Calculated properties

DD-r2SCANH with spin-orbit coupling run on Li2 Mo1 O6 Te1 (space group P2₁/c), based on the r2SCAN crystal structure finished: calculated minimum direct band gap = 5.31 eV